Simulation summary

Within r2SCAN meta-GGA, Fr2In3 [I4/mmm] is found to have a mean Bader charge (Fr) of 0.65 e and a mean Bader charge (In) of -0.43 e.

Within r2SCAN meta-GGA, half-Heusler CoMnTe is found to have a mean Bader charge (Co) of -0.39 e, a mean Bader charge (Mn) of 0.76 e and a mean Bader charge (Te) of -0.37 e.